Q: What does HSE give for a (100)-oriented tetragonal RbK2OsO4 surface (I-4m2, tetragonal) (12.7 Å film)?
A: The total magnetic moment per atom is 0.12 μB/atom.

Task: estimate the PBEsol+SOC result for a (101)-oriented film of NbPd (about 9 Å thick ({111} on the underlying cubic axes), with Mn for the outermost Nb).
Answer: total magnetic moment per atom 1.02 μB/atom

Q: What does GGA-PBEsol give for tetragonal Ti2RuFe2IrZn2 (P-4m2, tetragonal)?
A: The total magnetic moment per atom is 0.30 μB/atom.

Q: What does HSE give for a (100)-oriented tetragonal MnFe3 surface (I4/mmm, tetragonal) (6.9 Å film)?
A: The total magnetic moment per atom is 3.13 μB/atom.